Simulation summary

The reaction O-H* + Sb(NMe2)3 → O-Sb(NMe2)2* + HNMe2 (first ligand exchange) on α-cristobalite SiO2(101) with 4.9 single silanols per nm² (1.63 nm² cell) was studied in ωB97M-V//r2SCAN+rVV10 with a CCSD(T) cluster correction (remark: not checked against measurements), where its adsorption energy before reaction (negative if bound) equals -1.05 eV, its reaction energy (from the separated reactants to the separated products) equals -1.14 eV, its reaction energy (from the separated reactants to the adsorbed products, before desorption) equals -1.12 eV and its desorption energy of the gaseous product equals -0.02 eV.

Within r2SCAN+rVV10, the reaction Co(hfac)* + Cl* → CoCl(hfac)(g) at the added Co atom (originally bonded to 4 Cl) on CoCl2(10-14) with one added CoCl2 unit (1.49 nm² cell) (remark: not checked against measurements) is found to have a desorption energy of the etch product of 1.76 eV.

Within HSE06 hybrid DFT, a nearest-neighbor N(O)–W(Hf) pair in HZO (Pc) (polar orthorhombic phase, Hf and Zr in alternate (001) planes, charge 0, spin 1/2, on the O site with 2 Hf and 1 Zr at a mean 2.11 Å, about C1 symmetry, nucleus: W with 1 N at 1.77 Å and 5 O at 1.99 to 2.30 Å, part of the defect and with the most spin) is found to have a net spin on the atom (in its Voronoi cell) of 0.803 electrons, a net s spin on the atom (in its PAW sphere) of 0.048 electrons, a net p spin on the atom (in its PAW sphere) of 0.002 electrons and a net d spin on the atom (in its PAW sphere) of 0.776 electrons.

an isolated Sb atom adsorbed at the B-type ledge of Zn(0001) (triangular microfacet geometry) was studied in transition-state theory on r2SCAN+rVV10 (remark: this method missed its lab check on barriers; only a scale, as the barrier is under 3 kT), where its rate per path of hopping on the terrace (25 °C) equals 9.8e+10 s⁻¹, its rate per path of hopping on the terrace (100 °C) equals 1.8e+11 s⁻¹, its rate per path of hopping on the terrace (250 °C) equals 3.5e+11 s⁻¹ and its rate per path of hopping on the terrace (400 °C) equals 5.2e+11 s⁻¹.

Within transition-state theory on HSE06-D3(BJ)//r2SCAN+rVV10, the reaction O-H* + AlCl3 → O-AlCl2* + HCl (first ligand exchange) on chlorinated α-Al₂O₃(0001) carrying 5.1 terminal Cl and 5.1 μ-OH groups per nm² (computational cell spanning 1.37 nm^2) (remark: r2SCAN+rVV10 missed its lab check on barriers; a higher saddle may lie on the way) is found to have a log10 of the rate constant of crossing the barrier in s⁻¹ (from the adsorbed state, 300 °C) of -2.9 and a log10 of the rate constant of crossing the barrier in s⁻¹ (from the adsorbed state, 400 °C) of -0.8.

Within RPBE//rev-vdW-DF2, the reaction Ir(cod)(Cp)* → Ir(Cp)* + cod* on Ir(111) precovered with 5.6 CO per nm² (1.61 nm² cell, cod: 1,5-cyclooctadiene) (remark: the barrier may be too high, as the path starts above the reactants' lowest state; DFT didn't follow the whole path; the clean surface's value is doubtful) is found to have an energy of the transition state less that on the clean surface, both relative to the gas of 1.29 eV.

Within r2SCAN + Landauer transport, Mn substituting for Ni at the (011) twin boundary in MnP-type NiSi (3.01 solute atoms per nm²) (remark: this method missed its lab check on pure metals' clean boundaries; the functionals differ widely on the added resistance; what a magnetic solute adds depends strongly on the functional; the functionals differ on the solute's moment; may not be converged) is found to have a specific resistance added to the clean boundary's of 0.33 fΩ m², a specific resistance of 2.17 fΩ m², a mean electron reflection probability of 55.0 % and a Landauer conductance per area of 0.2539 ×10¹⁵ S/m².

an MFM capacitor of wurtzite-structure Al₀.₆₇Sc₀.₃₃N (0001) on Mo(110) and under Al(111), with the electrodes shorted (8 cation planes thick, ordered alloy with zigzag chains of the rarer cation, bcc Mo and fcc Al strained to fit the film, abrupt single-domain model, polarized toward the top interface) was studied in RPBE on r2SCAN+rVV10 geometries (remark: not checked against measurements), where its out-of-plane electric field in the film (negative if it opposes the polarization) equals 0.4 MV/cm.

Within r2SCAN meta-GGA, germanium at the Σ9 (114)[1-10] symmetric tilt grain boundary in fcc rhodium (area per solute atom of 1.23 nm²) (remark: only its sign was checked against measurements; the host has moments that may be an artifact; the fracture surfaces are metastable) is found to have a Rice-Wang change in the work of separation per solute atom (negative if embrittling) (solute at its most stable site on either fracture surface) of -1.09 eV and a change in the work of separation per area (solute at its most stable site on either fracture surface) of -0.14 J/m².

A Si atom (bonded to 2 Si at 2.36 Å and 1 Ge at 2.47 Å; 2.1 Å from the defect's centre; 0.7 Å into the Si from the interface) at a Ge vacancy (charge -1; spin moment 1 μB; 0.7 Å into the Si0.5Ge0.5 from the interface) in a stack of pseudomorphic Si0.5Ge0.5 on Si(001) was studied in HSE06 ΔSCF (remark: atoms' shifts narrowly missed their lab check; one small model of the interface; the mean of any spin-split line; includes a wider rearrangement of the stack; atoms move off their sites; the frozen core made Si's shifts 12% too large in test molecules), where its core-level Si 2p binding-energy shift (relative to the same atom without the defect) equals -0.91 eV.

Randomly distributed Cl_Mo substitutional defects in molybdenum (Im-3m) (N_defects/N_sites = 6.0/100, static ions, directional average) was studied in PBEsol + Kubo-Greenwood, where its residual resistivity equals 50.7 μΩ cm and its residual resistivity per defect concentration equals 8.5 μΩ cm per % of sites.

the transition state of the gas-phase oxidative addition IrCp + CH3OH → IrH(CH3O)Cp (triplet pathway) was studied in ωB97X-D3(BJ), where its magnitude of the imaginary frequency equals 1356 cm-1, its total Hirshfeld charge on the first reactant's atoms equals 0.03 e and its net spin population on the first reactant's atoms equals 1.69.

A Zn atom (neighbours O at 1.97, 1.98, 2.01 and 2.02 Å; nearest metal Zn at 2.89 Å; 5.1 Å from the defect) at an O vacancy with one H 2.2 Å away (charge 0; as H on metal; the missing O was bonded to 2 Ga and 1 Zn; the metals nearest to the vacant site are Ga at 1.9 Å, Zn at 2.5 Å, Ga at 2.7 Å, Zn at 3.1 Å and Zn at 3.2 Å) in amorphous indium gallium zinc oxide with an atomic ratio of In:Ga:Zn = 1:1:2 was studied in HSE06 on r2SCAN geometries (remark: not checked against measurements; a learned potential made the glass; the isotropic part lacks core polarization; this form is never the stable one in HSE06), where its isotropic ⁶⁷Zn hyperfine coupling equals 18.5 MHz, its principal ⁶⁷Zn hyperfine value (smallest in size) equals 17.5 MHz, its principal ⁶⁷Zn hyperfine value (middle in size) equals 17.7 MHz and its principal ⁶⁷Zn hyperfine value (largest in size) equals 20.1 MHz.

Within HSE06-D3(BJ)//r2SCAN+rVV10, the ligand transfer F* + SnCl4 → Cl* + SnFCl3, which hands Cl to a top Sc atom (originally bonded to 5 F) on 5-coordinated surface site of ScF₃ (100) (in-plane supercell area: 1.62 nm2) (remark: r2SCAN+rVV10 missed its lab check on barriers; no saddle was found) is found to have an activation barrier (from the adsorbed state) of 1.83 eV and an overall barrier (largest rise from any state to a later one, desorption included) of 1.83 eV.

Sb(Mg) in CdMg₃Te₄ (P-43m) (ordered structure, atoms exchanged with the bulk elements) was studied in HSE06 hybrid DFT (remark: not checked against measurements), where its formation energy with Fermi level in mid gap equals 3.20 eV, its most stable charge with Fermi level in mid gap equals 1 e, its formation energy with Fermi level at valence band top (charge +2) equals 1.54 eV, its formation energy with Fermi level at valence band top (charge +1) equals 1.83 eV, its formation energy with Fermi level at valence band top (charge 0) equals 3.56 eV and its formation energy with Fermi level at valence band top (charge -1) equals 5.75 eV.

F_i in amorphous InGaZnO₄ generated with a cooling rate of 270 K/ps (site where it relaxes to a fluoride ion in the -1 charge state, F coordinated to Ga (1.97 Å) and In (2.18 Å), Fermi level at the CBM, relative to ½F₂) was studied in r2SCAN meta-GGA (remark: a learned potential made the glass; not checked against measurements; one site in one model), where its formation energy (charge -1) equals -3.33 eV.